Simulation summary

[Stillinger-Weber (force field)] orthorhombic CdS₃Zn₂ (Cmc2₁), (1 1 0) face, 17.5 Å film (remark: doubtful: the cell isn't fully relaxed): γ_surf = 1.06 J/m^2
[GGA-PBEsol] Ba2SrCa (P4mm), (110) surface, 10.1 Å film: work function φ = 2.52 eV
[MACE-MPA-0 (machine-learned potential)] α-Al₈Cr₅, substitutional germanium impurity at the aluminum site (next to 9 Al and 3 Cr), 1 in 16: energy of substitution = 0.21 eV
[r²SCAN] cubic F₆K₂Ni (Fm3̄m), (1 1 0) face, 5.7 Å film: γ_surf = 0.24 J/m^2
[HSE06] Nb2ZrCr (Cmmm): calculated energy gap = 0.00 eV
[r²SCAN] trigonal C₂HfSb₂Sc₃ (P3m1), (112̄0) face, 8.4 Å film: work function φ = 3.68 eV
[PET-MAD-S 1.6+D3(BJ) (machine-learned potential)] trigonal InS₃Si (P3̄1m): Voigt–Reuss–Hill shear modulus = 20.32 GPa, modulus of elasticity (Hill average) = 51.50 GPa, elastic stiffness constant C11 = 122.2 GPa, elastic stiffness constant C12 = 38.62 GPa, elastic stiffness constant C13 = 10.17 GPa, elastic stiffness constant C33 = 36.52 GPa
[r²SCAN] Cu4MnSe4 (I-42m), (001) surface, 22.2 Å film: average nearest-neighbor distance = 2.394 Å, film thickness (nucleus to nucleus) = 21.83 Å, shortest interatomic distance = 2.276 Å
[GGA-PBEsol] hexagonal FePTi (P6̄2m), (101̄0) face, 20.4 Å film: average nearest-neighbor distance = 2.341 Å, film thickness (nucleus to nucleus) = 19.37 Å, shortest interatomic distance = 2.237 Å
[r²SCAN] triclinic Bi₂MnS₄ (P1̄), substitutional iron impurity at the manganese site (site 2 of 2), 1 in 4 (remark: not the ground state): a = 3.922 Å, cell parameter along the b axis = 6.625 Å, unit cell dimension c = 13.61 Å, average distance from the dopant site to its 6 nearest neighbors = 2.578 Å, atomic volume change ΔΩ/Ω_0 = -0.726 %
[BEEF-vdW] tetragonal CoNi₉Pd₂ (P4/mmm), neutral palladium antisite on the nickel site (site 2 of 4), 48-atom cell, from the pure elements (remark: doubtful: it includes the strain energy of another functional's geometry): defect formation energy = 0.43 eV
[AM05] tetragonal As₂CuIn₃Se₂ (P4̄m2), neutral arsenic antisite on the copper site, 32-atom cell, from the pure elements (remark: doubtful: it includes the strain energy of another functional's geometry): defect formation energy = 2.26 eV